{"compound": "hydrogen-covered silicon (001)-2×1 surface containing nonrebonded SB steps", "system": "reaction Ge2H6(g) + H* → GeH3* + GeH4(g) (exchange with a surface group; the molecule's Ge atom gives one of its own H atoms to the leaving group, and takes the surface's) at a surface Si atom at a step's edge, 4.73 nm² supercell", "method": "transition-state theory on ωB97M-V//r2SCAN+rVV10", "remark": "not checked against measurements", "common logarithm of the rate constant in s⁻¹ for the adsorbed reactant to cross the barrier at 800 °C": 5.7, "common logarithm of the rate constant in s⁻¹ for the adsorbed reactant to cross the barrier at 1000 °C": 6.9}
{"compound": "SiO2(101) surface in the α-cristobalite phase with a silanol number of 4.9 OH/nm² (single silanols)", "system": "etch step (*O)3SiF + HCl(g) + H2O(g) → (*O)2SiClF + *OH + H2O(g) (HCl breaking the Si-O back bond, with H2O as the proton's relay), cell area 1.63 nm²", "method": "transition-state theory on HSE06-D3(BJ)//r2SCAN+rVV10", "remark": "r2SCAN+rVV10 missed its lab check on barriers; a lower adsorbed state, with the proton already passed, may exist; the products lie above the transition state", "log10 of the rate constant in s⁻¹ for passage from the adsorbed state through the TS at 25 °C": -16.2, "log10 of the rate constant in s⁻¹ for passage from the adsorbed state through the TS at 250 °C": -3.7, "log10 of the rate constant in s⁻¹ for passage from the adsorbed state through the TS at 600 °C": 2.9}
{"compound": "(110)-oriented Si with an otherwise H-saturated surface", "system": "reaction SiCl3* + H* → SiCl2* + HCl(g) (elimination from an adsorbed fragment; the group's Cl leaves with the other site's H, and its Si atom bonds to that site) at two bonded surface atoms (Ge-SiCl3 and Ge-H), cell area 1.25 nm²", "method": "transition-state theory on r2SCAN+rVV10", "remark": "not checked against measurements; the saddle may be that of another motion", "barrier-crossing rate constant at 400 °C expressed as log10(k/s⁻¹)": -5.4, "barrier-crossing rate constant at 600 °C expressed as log10(k/s⁻¹)": -0.8, "barrier-crossing rate constant at 800 °C expressed as log10(k/s⁻¹)": 2.0, "barrier-crossing rate constant at 1000 °C expressed as log10(k/s⁻¹)": 4.0}